First-principles data

C10H10Cl4N2Pt (space group C2/m) by HISS (remark: doubtful) → hole effective mass (harmonic mean over directions) 5.087 m₀
Sc8ZrN6 (space group R-3) by DFT-PBEsol → formation energy from the elements -1.70 eV per atom
MoZn2O5 (space group C2, monoclinic) by DFT-r2SCAN (remark: doubtful: two programs disagree under PBEsol) → CBM effective mass 4.34 m₀
FeKF6 (space group R-3, rhombohedral) by MS1 (remark: doubtful) → hole effective mass (harmonic mean over directions) 6.230 m₀
TiSrP2O8 (space group C2/c, monoclinic) by DFT-r2SCAN (remark: doubtful) → CBM effective mass 3.04 m₀
Ag3Co4Ir (space group P3m1, trigonal) by PET-OMat-S (machine-learned potential) → frequency of the lowest Γ-point optical mode (negative values denote imaginary frequencies) 29.76 cm^-1
iron diindium tetrasulfide (space group I-4, tetragonal), -0.5% (110) biaxial strain by DFT-PBEsol → mean atomic volume 23.1 Å^3/atom
SnMgCl6 (space group P312, trigonal) by DFT-HSE06 → calculated energy gap 3.23 eV
BiHfSc (space group P4/nmm, tetragonal) by DFT-PBEsol → frequency of the lowest Γ-point optical mode (negative values denote imaginary frequencies) 62.28 cm^-1
ordered Ta0.5Nb0.5I3Br (space group C2, monoclinic), uniaxial strain ε = -0.75% along [010] by SG4 (remark: doubtful: the gap is so narrow that the bands may be inverted) → CBM effective mass 1.41 m₀
MoSiC2 (space group P-4m2, tetragonal), at p = 2.5 GPa by DFT-PBEsol → D(E) averaged from about 0.2 eV below to about 0.2 eV above EF 0.670 states/eV per atom, average electron speed at the Fermi level 3.935 10⁵ m/s
C2H6Br5SeTa (space group Cmc21, orthorhombic), +0.8% (100) biaxial strain by r2SCAN+D3(BJ) → hole effective mass (harmonic mean over directions) 2.691 m₀, ΔE vs. the undeformed cell 0.136 meV per atom, mean in-plane stress (negative in compression) 0.170 GPa
In2Ir2La (space group I4/mmm, tetragonal) by SevenNet-l3i5 (machine-learned potential) (remark: doubtful: it relaxed to a cell whose proportions differ from the given one's by over 8%; without LO-TO splitting) → highest Γ-point phonon frequency 186 cm^-1
CrLiK2H6 (space group P-3m1, trigonal) by MS2 → net magnetization 0.30 μB per atom
B2AsSb (space group Aem2, orthorhombic) by DFT-PBEsol → mean atomic volume 15.7 Å^3/atom
ZnMgAsH (space group R-3m, rhombohedral) by MACE-MPA-0 (machine-learned potential) → mean atomic volume 15.8 Å^3/atom
Zr6HfSc (space group P-6m2, hexagonal) by DFT-r2SCAN → unit-cell edge length a 6.493 Å, unit-cell parameter c 5.120 Å, calculated density 6.847 g cm⁻³, average distance from each atom to its closest neighbor 3.169 Å
Tl2GaFe3 (space group P4/mmm, tetragonal) by DFT-PBEsol → Debye temperature derived from elastic moduli 209.5 K
In5ScCu2P4S4 (space group I-42m, tetragonal) by DFT-HSE06 → calculated energy gap 1.51 eV
AlGa2BiN4 (space group Ama2, orthorhombic) by DFT-r2SCAN → CBM effective mass 0.49 m₀
anticotunnite dimagnesium germanide, +0.8% (001) biaxial strain by DFT-r2SCAN → maximum first-shell Ge–neighbour separation r_max 3.111 Å, lattice strain perpendicular to the (001) planes -0.337 %
In3Se4 (space group R-3m, rhombohedral), at p = 2 GPa by DFT-r2SCAN → D(E) averaged from about 0.2 eV below to about 0.2 eV above EF 0.151 states/eV per atom
RbIBr (space group Cm, monoclinic) by DFT-HSE06 → calculated minimum direct band gap 1.958 eV
ordered VWS3.5Te0.5 (space group P3m1, trigonal) by rev-vdW-DF2 → D(E) averaged from about 0.4 eV below to about 0.4 eV above EF 0.333 states/eV per atom, spin polarization near the Fermi level -21.97 %, largest single-site spin moment (m_max) 0.719 μB